HSE06 on r²SCAN geometries run on InGaZnO₄ (amorphous, quench rate = 270 K/ps), Zn atom (bonded to 4 O; 3.83 Å from the defect) at an O vacancy holding one H (charge -1; as H on metal; the missing O was bonded to 2 In and 2 Ga; nearest metals Ga at 1.8 Å, Ga at 2.3 Å, In at 2.5 Å, Zn at 3.4 Å and In at 3.5 Å) (remark: such values missed their lab check; a learned potential made the glass; the structure isn't a minimum in HSE06; it may ionize in a larger cell; metals trap two of the electrons, and in HSE06 such forms are almost never as stable as charge +1; includes a lasting rearrangement of the glass) finished: ⁶⁷Zn quadrupolar coupling constant C_Q = 17.8 MHz